F-passivated 2×1 Si(100) surface with each dimer atom capped by a single F, recoil ejection of SiF from the surface, kick 25° from the outward normal at a random open azimuth to the group SiF as a whole, which has 3 Si-Si bonds to the surface and whose Si lies 1.51 Å below the highest atom, 1.18 nm² cell at 0 K, one trajectory after a recoil of 8.762 eV by r²SCAN molecular dynamics → upward displacement of the SiF after 125.2 fs 3.52 Å, upward displacement of the SiF after 159.79 fs 4.03 Å, upward displacement of the SiF after 199.02 fs 4.54 Å